## PtNi₃ [R3̄m]
WC results
electronic density of states near the Fermi level (within about 0.2 eV): 1.566 states/eV per atom
average Fermi velocity: 2.734 10⁵ m/s
spin polarization P close to the Fermi level: -77.15 %
largest single-site spin moment (m_max): 0.763 Bohr magnetons

## Co₂FeTl [Fm3̄m], cell parameters taken from Co₂FeAl
DFT (LDA) results
remark: doubtful
electronic density of states near the Fermi level (within about 0.2 eV): 0.711 states/eV per atom
spin polarization P close to the Fermi level: -42.50 %

## CuZnO₂ [P4̄m2], (001) biaxial strain, ε = +3%
DFT-PBEsol results
electronic density of states near the Fermi level (within about 0.2 eV): 0.602 states/eV per atom

## Ga₂S₂Se [P3̄m1]
r2SCAN+D3(BJ)-ATM results
electronic density of states near the Fermi level (within about 0.2 eV): 0.142 states/eV per atom